Simulation summary

Zn3InGaO6 [R3m, rhombohedral], substitutional Al on the Zn site (Al_Zn), 3a position with (x, y, z) = (0, 0, 0.12)
functional: hybrid DFT (HSE06)
transition level above valence band (+1/0): 2.77 eV
transition level below conduction band (+1/0): 0.03 eV

α-Al2O3 [R-3c, rhombohedral], defect pair of an Al-site vacancy and substitutional Ca on the Al site (V_Al–Ca_Al)
functional: DFT (r2SCAN)
remark: Ca_Al–v_Al(+1) can rearrange into a lower defect; a lower state of Ca_Al–v_Al(+1) may be missing; Ca_Al–v_Al(0) can rearrange into a lower defect; Ca_Al–v_Al can rearrange into a lower defect
transition level above valence band (+1/0): 0.57 eV

ordered Mg0.75Cd0.25Te [P-4m2, tetragonal], H interstitial defect (H_i)
functional: hybrid DFT (HSE06)
transition level above valence band (+1/-1): 1.39 eV
transition level below conduction band (+1/-1): 1.38 eV

Ga4SnSb2Se [I-42m, tetragonal], substitutional Si on the Ga site (Si_Ga)
functional: hybrid DFT (HSE06)
remark: further charges may be stable
transition level above valence band (+1/0): 0.67 eV
transition level below conduction band (+1/0): 0.00 eV

ordered CuIn0.5Al0.5Te2 [I-42m, tetragonal], substitutional Ni on the Cu site (Ni_Cu)
functional: DD-RSH-CAM
transition level above valence band (+1/0): 0.98 eV
transition level below conduction band (+1/0): 0.49 eV

Cu2HgSiSe4 [Pmn21, orthorhombic], substitutional Li on the Hg site (Li_Hg)
functional: r2SCAN with HSE06 band edges
transition level above valence band (0/-1): 0.04 eV
transition level below conduction band (0/-1): 1.01 eV

La2Zn2O5 [Pnma], Mg on La's site
functional: hybrid DFT (HSE06)
transition level above valence band (0/-1): 0.02 eV
transition level below conduction band (0/-1): 3.38 eV

BaSiN2 [Cmce, orthorhombic], H interstitial defect (H_i)
functional: r2SCAN with HSE06 band edges
transition level above valence band (+1/-1): 2.52 eV
transition level below conduction band (+1/-1): 1.60 eV

MgHg2Se3 [Imm2], interstitial H
functional: DD-RSH-CAM
transition level above valence band (+1/0): 1.33 eV
transition level below conduction band (+1/0): 0.00 eV

TlCd(NO2)3 [R3], F on O's site, site 9b at 0.0 0.77 0.29
functional: hybrid DFT (HSE06)
transition level above valence band (+1/0): 0.96 eV
transition level below conduction band (+1/0): 2.90 eV

Cu2CdSiSe4 [Pmn21], interstitial H
functional: r2SCAN with HSE06 band edges
transition level above valence band (+1/-1): 0.78 eV
transition level below conduction band (+1/-1): 0.79 eV

Cd2ZnS3 [Imm2, orthorhombic], Zn-site vacancy (V_Zn)
functional: r2SCAN with HSE06 band edges
remark: further charges may be stable
transition level above valence band (-1/-2): 1.18 eV
transition level below conduction band (-1/-2): 1.19 eV